compound & system & functional & remark & trap energy above the o-Hf0.5Zr0.5O2 valence band maximum, +2/+1 transition [eV] \\
\hline
hafnium on the silicon site near the interface of o-Hf0.5Zr0.5O2(100) on a-SiO2 & 1.0 Å deep in the a-SiO2 layer measured from interface 2, bonded to 5 O & DFT (r2SCAN) & one site in one model; a metastable level in HSE06; involves a charge at which the stack's own anions bond to each other; the same calculation in HSE06 missed its lab check & 1.19 \\